Simulation summary

Within r²SCAN, an O atom (bonded to 2 In and 2 Ga; 2.79 Å from the defect) at an O vacancy (charge 0; the missing O was bonded to 2 In and 1 Ga; nearest metals In at 1.7 Å, In at 2.1 Å, Ga at 2.4 Å, Ga at 3.1 Å and Ga at 3.4 Å) in a-InGaZnO₄ cooled at a rate of 270 × 10¹² K/s (remark: not checked against measurements; a learned potential made the glass; the structure isn't a minimum in HSE06; with the core hole its sign may differ) is found to have an initial-state ΔBE(O 1s) vs. the O mean in the defect-free film of 0.31 eV and a defect-induced initial-state shift in the O 1s binding energy of the same atom of 0.31 eV.